BaCu2Al [P63/mmc]
functional: GGA-PBEsol
volume: 22.2 A^3/atom

trigonal ordered Mg₀.₂₅Cd₀.₇₅S₀.₇₅Se₀.₂₅ [#156], at 2 GPa
functional: LDA
minimum optical phonon frequency ω_min at the Γ point (imaginary modes negative): 29.23 cm-1

tetragonal Pd₂CaPGe [#107]
functional: GGA-PBEsol
remark: without LO-TO splitting
maximum zone-center phonon frequency (no LO-TO splitting): 328 cm-1

MnAl3 [Pm-3m], at 12 GPa
functional: HISS
electronic density of states near the Fermi level (within about 0.2 eV): 0.284 states/eV per atom
DOS spin polarization near E_F: 5.71 %
highest spin magnetic moment among all atomic sites: 4.055 μ_B

tetragonal CuRhMg₄ [#97]
functional: r²SCAN
remark: without LO-TO splitting
maximum zone-center phonon frequency (no LO-TO splitting): 288 cm-1

monoclinic Zr₂HfGeO₈ [#12]
functional: OFR2
volume: 11.8 A^3/atom

orthorhombic NbMg₃N₃ [#63]
functional: GGA-PBEsol
D_calc: 3.807 g/cm³
mean NN distance: 2.025 Å
a: 7.835 Å
lattice constant b: 10.41 Å
c lattice constant: 4.446 Å
mean bond length at the Nb site for 3-fold coordination: 1.927 Å

HfNbTi2C4 [Cmmm]
functional: optB88-vdW
formation enthalpy: -0.93 eV per atom

orthorhombic Na₂KH₃ [#71]
functional: r²SCAN
static dielectric constant κ: 11.3

monoclinic Bi₂SO₆ [#15]
functional: r²SCAN
formation enthalpy: -1.48 eV per atom

tetragonal Pd₅CuV₂ [#139]
functional: GGA-PBEsol
volume: 13.7 A^3/atom

tetragonal NbCsRb₂S₄ [#121]
functional: SevenNet-0 (machine-learned potential)
remark: doubtful: it relaxed to a cell whose proportions differ from the given one's by over 8%
G_H: 4.30 GPa
Hill-averaged Young's modulus: 11.58 GPa
C11: 18.01 GPa
C12: 9.57 GPa
C13: 10.25 GPa
C33: 16.66 GPa

SrSbAs2 [C2/m]
functional: HSE
remark: doubtful: it includes the strain energy of another functional's geometry
excess enthalpy over a mechanical mixture of C2/m SrSb₃ and C2/m SrAs₃: 15.48 meV/atom

trigonal GaIn₂Te₂Se [#164], biaxial ε_∥ = +1.5%, (112̄0) plane
functional: r2SCAN+SOC
volume: 27.3 A^3/atom

monoclinic cobalt pyroarsenate [#12], at 15 GPa
functional: mBEEF
remark: doubtful: the cell isn't fully relaxed
highest spin magnetic moment among all atomic sites: 2.687 μ_B

tetragonal AlB₃N₄ [#115], under uniaxial strain of +1.5% in the [110] direction
functional: r²SCAN
E_strain: 2.294 meV/atom
uniaxial stress σ (positive in tension): 7.512 GPa